First-principles data

Within r2SCAN+rVV10, a (110)-oriented surface of triclinic barium strontium chromium fluoride (BaSr2CrF8) in P-1 (7.1 Å thick film) is found to have a surface formation energy of 0.45 J m-2.
Within HSE06, substitutional niobium on the tin site in rhombohedral BaB2SnO6 in R-3 (site fraction 1/4) is found to have a calculated max. energy gap near EF of 3.488 eV, a calculated energy of the lowest unoccupied state relative to the highest occupied state of 2.143 eV, a net μ_spin per cell of 1 μ_B and a maximum spin magnetic moment on a single atom of 0.786 μ_B.
The neutral indium vacancy (site 5 of 5) in monoclinic In5Ga3Te4Se4 in Cm (48-atom host supercell) was studied in optB88-vdW (remark: doubtful: the moment doesn't fit the electron count, so bands are partly filled on this k-mesh), where its calculated max. energy gap near EF equals 0.329 eV and its calculated energy of the lowest unoccupied state relative to the highest occupied state equals 0.000 eV.
Ba2TiSe4 in P21/m was studied in HSE06, where its calculated max. energy gap near EF equals 2.752 eV and its calculated energy of the lowest unoccupied state relative to the highest occupied state equals 2.752 eV.